Crystal & Symmetry & Functional & Mean P-site bond distance (CN = 6) [Å] \\
\hline
O$_{5}$P$_{2}$ & C2/c & DFT-r2SCAN & 1.783 \\